* ordered Sc₀.₇₅Al₀.₂₅N in P4/mmm: PBEsol shear modulus (Hill average) 166.7 GPa, Young's modulus (Hill average) 397.9 GPa, elastic constant C11 442.0 GPa, elastic constant C12 78.68 GPa, elastic constant C13 121.8 GPa, elastic constant C33 418.6 GPa
* In7BP6As2 in Pm: PBE formation energy -0.15 eV per atom
* Ta3Nb2C5 in R-3m, +1% uniaxial strain along [11-20]: RPBE calculated band gap 0.00 eV
* marcasite FeTe2 in Pnnm, -1% uniaxial strain along [010]: PET-OMat-S (machine-learned potential) lowest optical phonon at the zone centre (negative if imaginary) 98.71 cm⁻¹
* CrFe₂CoNi₈ in P4/mmm: MACE-MPA-0 (machine-learned potential) bulk modulus 204 GPa
* Mg4S2SeTe in P3m1: PBE (remark: doubtful: it includes the strain energy of another functional's geometry) formation energy -1.18 eV per atom
* Ge3Si3N8 in R3: MACE-MPA-0+D3(BJ) (machine-learned potential) shear modulus (Hill average) 119.0 GPa, Young's modulus (Hill average) 303.3 GPa, elastic constant C11 410.1 GPa, elastic constant C12 145.1 GPa, elastic constant C13 116.0 GPa, elastic constant C33 444.1 GPa
* 2H-tungsten diselenide in P6₃/mmc, +2.4% biaxial strain in the (0001) plane: PBE+D3(BJ) (remark: doubtful) static dielectric constant 13.5; vs experiment: unstrained WSe2 (P63/mmc): static permittivity 16 (in the basal plane)
* TaAl in Pm-3m: EAM (force field) volume 18.1 Å³ per atom
* ordered Si₀.₅Sn₀.₅ in Pmma: GFN1-xTB (tight binding) volume 26.9 Å³ per atom
* YScN₂ in P4/mmm: LDA lowest optical phonon at the zone centre (negative if imaginary) -150.2 cm⁻¹
* ScOs₂ in P6₃/mmc, +1% uniaxial strain along [1-100]: PET-OMat-S (machine-learned potential) volume 16.9 Å³ per atom
* Cd₃Mg₃S₅Se in P3m1: PET-OMat-S (machine-learned potential) volume 25.2 Å³ per atom
* RhCo4Ni in Cm, +2% biaxial strain in the (001) plane: PBE longest distance from Ni to its first shell of neighbours 2.645 Å, strain normal to the (001) plane -1.924 %
* ordered Sn₀.₅Si₂.₅Ge₂C in Cm: rSCAN density of states within about 0.4 eV of the Fermi level 0.045 states/eV per atom
* KGe₃P₃ in Pmc2₁, -1.2% biaxial strain in the (001) plane: BLYP+D3 volume 26.1 Å³ per atom